crystal	space group	system	method	remark	result
alpha-quartz SiO2	P3221	Hf on Si's site next to N on O's site, charge +2, spin 1/2, about C1 symmetry, nucleus: O with 2 Si at 1.58 to 1.64 Å, 2.76 Å from the atom with the most spin	HSE	-	¹⁷O HFC principal value Aii (lowest in magnitude) -0.46 MHz; ¹⁷O principal hyperfine coupling constant (middle by magnitude) -0.53 MHz; largest-magnitude principal value of the ¹⁷O hyperfine tensor -12.3 MHz; core contribution to the ¹⁷O Fermi contact term 2.98 MHz
Mg3CdTe4	P-43m	Pt on Cd's site, an ordered alloy	r²SCAN+rVV10	the spin is unsure	number of unpaired electrons in the -1 charge state 1; number of unpaired electrons in the -2 charge state 0.0; local magnetic moment on the Pt atom in charge state -1, within its PAW sphere 0.48 Bohr magnetons